Calculated properties

rock-salt BaTe in Fm-3m by PET-OMAD-S (machine-learned potential) → G_VRH 15.68 GPa, Young's modulus E in the Hill approximation 40.08 GPa, single-crystal elastic constant C11 72.89 GPa, single-crystal elastic constant C12 8.63 GPa, single-crystal elastic constant C44 9.27 GPa, VRH Poisson's ratio 0.278